Simulation summary

## Ti8PbSi3N4 (space group R-3m)
r²SCAN results
remark: doubtful: the cell and its end members may not have kept one structure
mixing energy relative to Ti2PbN and Ti2SiN in the R-3m structure: 36.43 meV/atom